Computed values

crystal; case; method; remark; result
indium gallium oxide (amorphous, 1 In per 2 Ga); O atom (bonded to 3 Ga at 1.82 to 2.31 Å), defect-free, melt-quenched sample 3; HSE06 on r2SCAN geometries; "such values missed their lab check; a learned potential made the glass"; ¹⁷O quadrupolar coupling constant C_Q 5.34 MHz
amorphous In-Ga oxide (In:Ga = 3:1); "O atom (bonded to 3 In and 1 Ga; 3.52 Å from the defect) at interstitial H (charge +1; as a hydroxyl; nearest metals In at 2.4 Å, In at 2.4 Å, In at 2.8 Å, In at 2.9 Å and In at 2.9 Å)"; HSE06 on r2SCAN geometries; "such values missed their lab check; a learned potential made the glass"; ¹⁷O quadrupolar coupling constant C_Q 2.98 MHz
amorphous Ga2O3; O atom (bonded to 3 Ga at 1.82 to 1.93 Å) (the higher in coupling of 2 such), defect-free, melt-quenched sample 8; r2SCAN; "such values missed their lab check; a learned potential made the glass"; "¹⁷O quadrupolar coupling constant C_Q 5.91 MHz; EFG tensor asymmetry 0.15"
amorphous In-Ga-Zn oxide (In:Ga:Zn = 3:1:2); "O atom (bonded to 2 In and 2 Zn; 3.69 Å from the defect) at an O vacancy (charge +2; the missing O was bonded to 1 In, 2 Ga and 1 Zn; nearest metals Zn at 2.2 Å, Ga at 2.3 Å, Ga at 2.4 Å, In at 2.5 Å and Zn at 3.4 Å)"; r2SCAN; "such values missed their lab check; a learned potential made the glass"; "¹⁷O quadrupolar coupling constant C_Q -2.94 MHz; EFG tensor asymmetry 0.80"
amorphous phase of In-Ga-Zn-O with 1:1:2 cation stoichiometry; O atom (bonded to 2 In and 1 Ga at 1.87 to 2.16 Å), defect-free, melt-quenched sample 8; r2SCAN; "such values missed their lab check; a learned potential made the glass"; "¹⁷O quadrupolar coupling constant C_Q 5.15 MHz; EFG tensor asymmetry 0.49"
amorphous phase of In-Ga-Zn-O with 3:1:1 cation stoichiometry; "O atom (bonded to 2 In and 1 Zn; 3.50 Å from the defect) at an O vacancy with one H 2.2 Å away (charge -1; as H on metal; the missing O was bonded to 2 In and 1 Zn; the metals nearest to the vacant site are In at 1.6 Å, Zn at 1.7 Å, In at 2.4 Å, Ga at 3.3 Å and In at 3.5 Å)"; HSE06 on r2SCAN geometries; "such values missed their lab check; a learned potential made the glass; it may ionize in a larger cell; metals trap two of the electrons, and in HSE06 such forms are almost never as stable as charge +1"; ¹⁷O quadrupolar coupling constant C_Q 5.00 MHz
amorphous In-Ga-Zn oxide (In:Ga:Zn = 1:4:1); "O atom (bonded to 1 In and 2 Ga; 2.59 Å from the defect) at an O vacancy holding one H (charge -1; as H on metal; the missing O was bonded to 1 In and 3 Ga; nearest metals Ga at 1.8 Å, Ga at 2.0 Å, In at 2.5 Å, Ga at 2.5 Å and Ga at 3.1 Å)"; LAK on r2SCAN geometries; "such values missed their lab check; a learned potential made the glass; metals trap two of the electrons, and in HSE06 such forms are almost never as stable as charge +1"; ¹⁷O quadrupolar coupling constant C_Q 5.22 MHz
amorphous In-Zn oxide (In:Zn = 5:1); "O atom (bonded to 3 In; 2.82 Å from the defect) at interstitial H (charge -1; as H on metal; nearest metals In at 1.8 Å, In at 1.9 Å, Zn at 2.2 Å, Zn at 3.5 Å and In at 3.5 Å)"; HSE06 on r2SCAN geometries; "such values missed their lab check; a learned potential made the glass; usually not the lowest form at this charge"; ¹⁷O quadrupolar coupling constant C_Q 3.63 MHz
amorphous Ga-Zn oxide (Ga:Zn = 2:1); "O atom (bonded to 2 Ga and 1 Zn; 3.57 Å from the defect) at interstitial H (charge +1; as a hydroxyl; nearest metals Ga at 2.3 Å, Zn at 2.6 Å, Zn at 2.6 Å, Ga at 3.0 Å and Zn at 3.3 Å)"; HSE06 on r2SCAN geometries; "such values missed their lab check; a learned potential made the glass; the sign means little, as η is near 1"; ¹⁷O quadrupolar coupling constant C_Q 4.54 MHz
indium gallium oxide (amorphous, 2 In per 1 Ga); "O atom (bonded to 3 In; 3.43 Å from the defect) at an O vacancy (charge 0; the missing O was bonded to 4 In; nearest metals In at 1.7 Å, In at 1.9 Å, In at 2.3 Å, In at 2.4 Å and Ga at 3.5 Å)"; LAK on r2SCAN geometries; "such values missed their lab check; a learned potential made the glass; it may ionize in a larger cell"; ¹⁷O quadrupolar coupling constant C_Q 2.43 MHz
amorphous phase of In-Ga-Zn-O with 4:1:1 cation stoichiometry; "O atom (bonded to 4 In; to 3 In and 1 Ga without the defect; 2.52 Å from the defect) at interstitial H (charge -1; as H on metal; nearest metals Ga at 1.6 Å, In at 2.0 Å, In at 3.1 Å, In at 3.3 Å and In at 3.4 Å)"; LAK on r2SCAN geometries; "such values missed their lab check; a learned potential made the glass; usually not the lowest form at this charge; includes a lasting rearrangement of the glass"; ¹⁷O quadrupolar coupling constant C_Q -1.38 MHz
amorphous phase of In-Ga-Zn-O with 1:2:1 cation stoichiometry; "O atom (bonded to 1 In and 2 Ga; 3.18 Å from the defect) at an O vacancy with one H 2.4 Å away (charge -1; as H on metal; the missing O was bonded to 3 Ga; the metals nearest to the vacant site are Ga at 1.4 Å, Zn at 2.0 Å, Ga at 2.3 Å, Zn at 3.0 Å and Ga at 3.2 Å)"; LAK on r2SCAN geometries; "such values missed their lab check; a learned potential made the glass; metals trap two of the electrons, and in HSE06 such forms are almost never as stable as charge +1"; ¹⁷O quadrupolar coupling constant C_Q 3.26 MHz